Simulation summary

Within r2SCAN, the (010) surface of Ba2IrO3 (Immm) (6.0 Å film) is found to have a mean nearest-neighbor separation of 2.173 Å, a height difference between the highest and lowest nuclei in the film of 4.101 Å and a minimum nearest-neighbour distance of 1.942 Å.